Calculated properties

With DFT-HSE06, we obtain for GaN2P in Pc, no. 7 a volume of 13 Å³ per atom.
With r²SCAN, of the electrons alone, at long wavelengths, we obtain for LuGeF7 in P63/m a refractive index of 1.479 and a birefringence of 0.011.